Task: estimate the DFT-r2SCAN result for a Zn-for-Bi substitution (ZnBi) in Ba2BiNbO6 (space group C2/m) (1/4 substitution).
Answer: length of lattice vector a 10.35 Å, unit-cell edge length b 5.994 Å, c lattice constant 6.028 Å, average of the 6 shortest interatomic distances from the doping site 2.213 Å and volumetric strain based on volume per atom -3.651 %

Q: What does DFT-r2SCAN give for neutral Te on the Se site (TeSe) in MgZn3SeTe3 (space group Cm) (32-atom supercell, referenced to the pure elements) (remark: doubtful: it includes the strain energy of another functional's geometry)?
A: The energy of formation is 0.63 eV.

Task: estimate the DFT (LDA) result for an As-for-Ge substitution (AsGe) (site 2 of 3) in IrGe4 (space group P3121) (1/24 substitution).
Answer: D(E) averaged from about 0.4 eV below to about 0.4 eV above EF 0.220 states/eV per atom

Task: estimate the r2SCAN+D3(BJ) result for Ag2SeS3Ta2O14 (space group Pm) (remark: doubtful).
Answer: effective mass of electrons 1.77 mₑ

Task: estimate the DFT-r2SCAN result for TaTi4Nb4 (space group Fmm2).
Answer: average volume per atom 17.6 Å^3/atom

Q: What does DFT-PBEsol give for Ag2Cu7Al3 (space group Imm2)?
A: The θD from the mean sound velocity is 318.9 K.

Task: estimate the DFT-HSE06 result for rock-salt indium phosphide (space group Fm-3m).
Answer: D(E) averaged from about 0.4 eV below to about 0.4 eV above EF 0.404 states/eV per atom

Q: What does DFT-HSE06 give for Y3PdIn5 (space group P-62m)?
A: The calculated electronic band gap is 0.00 eV.

Q: What does DFT (LDA) give for the (110) surface of ScNi5Al4 (space group P4/mmm) (6.1 Å film)?
A: The D(E) averaged from about 0.2 eV below to about 0.2 eV above EF is 0.609 states/eV per atom.

Q: What does HSEsol+SOC give for Pt2Ag (space group I41/amd) (remark: doubtful)?
A: The D(E) averaged from about 0.4 eV below to about 0.4 eV above EF is 0.322 states/eV per atom.

Q: What does DFT-r2SCAN give for Ir substituting for Rh in MgRh2 (space group Fd-3m) (1 in 16)?
A: The length of lattice vector a is 7.242 Å, the average of the 6 shortest interatomic distances from the doping site is 2.557 Å and the volumetric strain based on volume per atom is 0.209 %.

Q: What does r2SCAN+SOC give for the (101) face of Nb3B2 (space group P4/mbm) (8.7 Å slab)?
A: The work function φ is 3.75 eV.
Measurements on Nb3B2 (P4/mbm) find a work function of 3.3 eV (thermionic emission).

Task: estimate the DFT-PBEsol result for Nb3MoCo2Cu2 (space group P4mm).
Answer: D(E) averaged from about 0.4 eV below to about 0.4 eV above EF 0.984 states/eV per atom

Q: What does DFT-r2SCAN give for the (10-10) surface of Ti2ZnAl3 (space group P63/mmc) (4.4 Å film)?
A: The work function φ is 4.16 eV.

Q: What does DFT-HSE06 give for a P-for-Se substitution (PSe) (site 1 of 3) in Sc4SSe5 (space group C2/m) (1/15 substitution)?
A: The substitution energy E_sub is 2.15 eV.

Q: What does RS-DDH give for FrNbOBr4 (space group C2)?
A: The calculated largest energy gap near the Fermi level is 3.760 eV and the calculated E_gap (HOMO-LUMO) is 3.760 eV.